Simulation summary

| compound | symmetry | theory | occupation n_4p per Rb atom | rubidium 4p band centre (filled states only, valence band top at zero) [eV] | occupation n_1s per H atom | hydrogen 1s band centre (filled states only, valence band top at zero) [eV] | occupation n_2p per B atom | boron 2p band centre (filled states only, valence band top at zero) [eV] |
|---|---|---|---|---|---|---|---|---|
| RbHB2P2O9 | P2_1/c | DFT (r2SCAN) | 6.0 | -8.19 | 0.4 | -7.71 | 1.1 | -6.25 |